Calculated properties

monoclinic HfO2, Au-on-Hf substitution (Au_{Hf}), net magnetization 1 μB (q = 0), 0 μB (q = -1) by HSE06 (remark: one charge is never the lowest (negative U); from an extrapolated curve; such barriers missed their lab check, and real ones can be far lower) => Marcus activation energy for electron capture by the defect in charge state 0 1.95 eV
V_O + 2 F near the a-Al2O3/a-In3GaZn2O8 interface, within non-crystalline In3GaZn2O8, 6.7 Å from interface no. 2 by HSE06 (remark: one site in one model; the defect moves or rebonds away from this site; a lower structure may be missing; not checked against measurements) => energy required to remove 2 F as free atoms, with E_F at the VBM of amorphous In3GaZn2O8 2.76 eV, binding energy of 2 F relative to free atoms (positive = bound), with the Fermi level at midgap of amorphous In3GaZn2O8 5.02 eV, energy released on binding 2 free F atoms, for E_F = E_CBM of amorphous In3GaZn2O8 7.29 eV
gas-phase ion-pair production with cation rearrangement (e⁻ + BH2(AsH3) → BH(AsH3)⁺ + H⁻ + e⁻) by r2SCAN-D4//ωB97X-D3(BJ) (remark: not checked against measurements; the neutral has a lower form) => thermochemical reaction threshold ΔE(0 K) 9.98 eV
gas-phase ion-pair dissociation e⁻ + AsClBr → AsCl⁺ + Br⁻ + e⁻ by r2SCAN-D4//ωB97X-D3(BJ) (remark: not checked against measurements) => thermochemical reaction threshold ΔE(0 K) 8.46 eV
two-Si-backed N dangling-bond trap near Si3N4 on polar-face GaN, 2.7 Å into the amorphous Si3N4 from interface 1, the Ga face, (0001), of GaN against Si3N4, total charge 0, reaction: N-H + H′2 → N-H′ + HH′ by RPBE + transition-state theory with a kT/h prefactor (remark: one path at one site in one model; the bonds that change differ from those named; more than one step, with one saddle converged; not checked against measurements) => log10 k_r (s⁻¹, ZPE-corrected, T = 125 °C) -3.4, log10 k_r (s⁻¹, ZPE-corrected, T = 400 °C) 3.5
(001)-oriented SrVO3/P4mm-BaTiO3/SrVO3 heterostructure with VO2-terminated electrodes under short-circuit boundary conditions, 17 cation-containing layers, BaO facing the electrodes, cubic SrVO3 perovskite strained into registry with the film, atomically abrupt, monodomain by RPBE on r2SCAN+rVV10 geometries (remark: the same calculation in r2SCAN+rVV10 missed its lab check; carriers spilled into the film in r2SCAN+rVV10, so barriers and fields reflect a pinned band edge, not the interface; includes any change in the interface's bonding) => ferroelectric modulation of the electron barrier height (polarisation away from minus towards the electrode) 0.57 eV
Al2 O3, PKA on the Al sublattice, corundum, CN = 6 (O), 190 atoms, 0 K, PKA direction [1 -0.1 -0.9 0.02], 42° off a PKA-to-ligand vector, impact parameter b = 0.5 Å to Al 2.8 Å ahead by r2SCAN molecular dynamics (remark: not checked against measurements) => stored energy of the relaxed damage for a recoil energy of 88.7 eV 7.36 eV
gas-phase DI process e⁻ + GeCl3(O2CH) → 2e⁻ + GeCl3⁺ + O2CH by PBE0-D3(BJ)//ωB97X-D3(BJ) (remark: not checked against measurements) => thermochemical reaction threshold ΔE(0 K) 12.10 eV
Mo (space group Im-3m), free-standing 1.27 nm diameter [110] nanowire, 36 atoms per repeat by r²SCAN => average bond length change upon relaxation from the ideal cut -1.9 %, maximum internuclear distance across the wire 11.5 Å
w-AlN:In with In at 25% of cation sites, filling adjacent (0001) cation layers successively, free of stress, Al36In12N48 per cell, coherent 180° polarization switching through the hexagonal layered form by r²SCAN (remark: the same calculation in r2SCAN+rVV10 missed its lab check; real films switch at far lower fields) => intrinsic coercive field from max. dE/dP along the path, forward switching 40.8 MV/cm, homogeneous-switching coercive field from the path's steepest slope, backward 40.8 MV/cm
O adsorbed on Rh(110), O at its most stable site, 1.6 atoms/nm² by rev-vdW-DF2 => O z-coordinate relative to the top atoms of the clean slab (positive towards vacuum) 1.34 Å, distance between O and the closest Rh atom 1.88 Å, q_Bader(O) -0.70 e
25% Zr-substituted monoclinic HfO2, P21/c, with dopant layers occupying successive neighbouring cation planes perpendicular to c of the polar phase, relaxed lattice, Hf24Zr8O64 simulation cell by LDA (remark: not checked against measurements) => average high-frequency dielectric constant ε_∞ 5.06
SiF3(a) → SiF2(a) + F(a) on NiSi(111)-Ni/Si by RPBE//rev-vdW-DF2 => transition-state energy relative to the adsorbed reactant 0.85 eV
R-stacked bilayer WS2 halfway between the AbA BcB and AbA CaC stackings, under a normal load of 8 GPa, stacking sequence read from the bottom, uppercase = anion by LDA (remark: not checked against measurements) => relative enthalpy ΔH with respect to AbA BcB stacking 66.80 meV per unit cell, interlayer gap Δz between the interfacial atomic planes 2.581 Å
amorphous Si3N4 with 4.3×10¹⁴ cm⁻² NH2 and 4.3×10¹⁴ cm⁻² NH, reaction [CH3O3S]* + HfCl4 → Cl* + [CH3O3S]HfCl3 at a full inhibitor layer of methanesulfonic acid (bound by MeSO3H + NH2* → CH3SO3* + NH3; 3.4 per nm²), less one molecule per cell,, A = 1.16 nm², P = 10 Pa by transition-state theory on ωB97M-V//r2SCAN+rVV10 (remark: not checked against measurements; its edge-sharing tetrahedra may be unusually reactive; one patch of a glass that a learned potential made; the slab has a lower form; with estimated vibrations) => common logarithm of the net per-site reaction rate in s⁻¹ at 150 °C, competition from other reactions ignored -10.3, common logarithm of the net per-site reaction rate in s⁻¹ at 250 °C, competition from other reactions ignored -6.8, common logarithm of the net per-site reaction rate in s⁻¹ at 350 °C, competition from other reactions ignored -5.8
gas-phase IrOCl4 fragmenting into IrCl4 and atomic oxygen by r2SCAN-D4//ωB97X-D3(BJ) (remark: not checked against measurements) => dissociation energy at 0 K 3.31 eV
EtOH adsorbed on Si(100)-(2×1), with one NH2 and one H on each dimer, and every NH2 on the same side of the row, 0.85 intact molecules per nm² by r2SCAN+rVV10 => min. d(H···N), H-bond with the adsorbed molecule's O-H as the donor 1.82 Å, largest change in d(O–H) from the free to the adsorbed molecule 0.027 Å
ruthenium (10-11) surface with adsorbed NH, A = 0.93 nm² by rev-vdW-DF2 (remark: the surface itself rearranges; a forced packing, past saturation) => work function at a coverage of 16.2 per nm² 3.05 eV, q_Bader per adsorbate (average, 16.2 nm⁻²) -0.63 e
aqueous cleavage of the Al-O bond of Al(OH)2(H2O)-OSi(OH)3 (a cluster model of a silicate of Al) by two HF, 1 M pre-complexed etchant, +3 explicit H2O, new metal-ligand bond forms first by B3LYP-D4/C-PCM (remark: this method missed its lab check; the metal has fewer neighbors than in many solids, so may react far more easily than its film; the metal may hold too few waters; ωB97M-V's barriers on metals are below measured ones; forms with a further bridge, which can be much lower, were left out) => G(top) − G(bottom) at 25 °C for the two points that set the ωB97M-V barrier 37.8 kJ mol⁻¹
cubic C (space group Fd-3m, No. 227), substitutional Sn dopant (Sn_{C}), charge-neutral by HSE06 (remark: from a small supercell, whose images affect the defect strongly) => diagonal element of the isotropic on-site force-constant matrix of Sn 55.1 eV/Å²
cubic Cu2 O1 (space group Pn-3m, No. 224), Sn-on-Cu substitution (Sn_{Cu}) by DD-RSH-CAM (remark: this charge state isn't settled) => d_min(Sn–O), q = +1 2.17 Å, displacement of Sn from the lattice site in charge state +1 0.03 Å, d_min(Sn–O), q = 0 2.28 Å, displacement of Sn from the lattice site in charge state 0 0.01 Å
CoCp2 adsorbed on bare Ti(0001), 0.84 intact molecules per nm² by r2SCAN+rVV10 (remark: partly dissociated, with a bond stretched by over 18%; may include a change of the slab's magnetic state; the slab's magnetism is unchecked; the slab's magnetism is probably much exaggerated) => shortest bond from adsorbate Co to surface Ti 2.35 Å, shortest bond from adsorbate C to surface Ti 2.07 Å, largest change in d(Co–C) from the free to the adsorbed molecule 2.455 Å, largest change in d(C–C) from the free to the adsorbed molecule 0.130 Å, largest change in d(C–H) from the free to the adsorbed molecule 0.028 Å
the reaction Al(N(CH3)2)2(acac)* → Al(N(CH3)2)(acac)* + N(CH3)2* on Al/Co-terminated CoAl(110), acac: acetylacetonate by RPBE//rev-vdW-DF2 (remark: the program warned about an electronic state) => E_TS relative to the gas-phase reactant 1.26 eV
pseudomorphic Al0.5Ga0.5N on GaN(0001), model's 40 Al atoms bonded to four N in the Al0.5Ga0.5N in a stack by PBEsol on HSE06 geometries (remark: atoms' shifts narrowly missed their lab check; one small model of the interface; the alloy is an ordered stand-in; the frozen core made Al's shifts 12% off in test molecules) => mean initial-state ΔBE(Al 2p) relative to the Al0.5Ga0.5N interior average 0.00 eV, lowest initial-state Al 2p BE shift with respect to the average line position in the Al0.5Ga0.5N interior -0.08 eV, maximum initial-state Al 2p binding energy with the mean line inside the Al0.5Ga0.5N taken as zero 0.09 eV
aqueous reaction H2O2 + H14Si9 (SMILES [SiH2]1[SiH]2[SiH2][SiH]3[SiH2][SiH]1[SiH2][SiH]3[SiH2]2) → H2O + H14OSi9 (SMILES O1[SiH]2[SiH2][SiH]3[SiH2][SiH]1[SiH2][SiH]([SiH2]2)[SiH2]3), 1 mol dm⁻³ in pure water, undissociated forms, no explicit solvent by DLPNO-CCSD(T)/CBS//B3LYP-D4 plus ωB97M-V/SMD solvation (remark: checked against only a few measurements) => Δ_rG(25 °C) -475.1 kJ mol⁻¹
CHCC(O)CHC adsorbed on Ir(211) by optB88-vdW//rev-vdW-DF2 (remark: the same calculation in rev-vdW-DF2 missed its lab check) => formation energy taking CH4(g), H2O(g) and H2(g) as reference states 5.44 eV
Mg-doped polar orthorhombic HfO2 (Pca2₁) with Mg on 3.12% of cation sites and charge-compensating vacancies on 1.56% of O sites, single-domain (001) epitaxial film at -3% in-plane biaxial strain, single Hf31MgO63 SQS, 1 ∥ long axis, 3 ∥ polarization defined relative to the fluorite phase by GGA-PBEsol (remark: not checked against measurements) => effective piezoelectric coefficient d33,f of a clamped film along the film normal -0.56 pm/V
C2H2 adspecies on the Al termination of Al3Ta(110) by optB88-vdW//rev-vdW-DF2 (remark: the same calculation in rev-vdW-DF2 missed its lab check on binding energies) => adsorption free energy in the harmonic approximation at 200 °C and 10 Pa -0.50 eV, adsorption free energy in the harmonic approximation at 300 °C and 10 Pa -0.24 eV, adsorption free energy in the harmonic approximation at 400 °C and 10 Pa 0.02 eV
wurtzite Zn0.67Mg0.33O with Ti on 2.08% of the cation sites and compensating vacancies on 2.08% of the cation sites, stress-free, one quasi-random Zn30Mg16TiO48 cell, lowest unconstrained path found for polarization reversal in 48 formula units by HSE06 on r2SCAN+rVV10 geometries (remark: not checked against measurements) => energy barrier for polarization reversal 43.6 meV per formula unit
surface step Rh(C2H4)(ads) → Rh(ads) + C2H4(ads) on RhAl(110) with mixed Al/Rh termination by r2SCAN+rVV10//rev-vdW-DF2 (remark: this method puts whole depositions too far uphill) => reaction energy relative to isolated adsorbed species, without coadsorbate interactions 0.30 eV
gas-phase reaction Al(N(CH3)2)2(dmap) → AlH(N(CH3)2)(dmap) + CH3NCH2, dmap: 1-dimethylamino-2-propoxide by r2SCAN-D4//PBE0-D3(BJ) (remark: not checked against measurements) => ΔH_r(T = 298 K) 166.0 kJ mol⁻¹
amorphous multicomponent oxide with In, Ga and Zn cations in a mole ratio of 1:1:4, Ga atom (bonded to 4 O; 3.56 Å from the defect) at interstitial H (charge -1; as H on metal; nearest metals Zn at 1.7 Å, In at 1.9 Å, Zn at 2.5 Å, In at 2.9 Å and Zn at 3.2 Å) by LAK on r2SCAN geometries (remark: such values missed their lab check; a learned potential made the glass; usually not the lowest form at this charge) => ⁷¹Ga quadrupolar coupling constant C_Q 11.8 MHz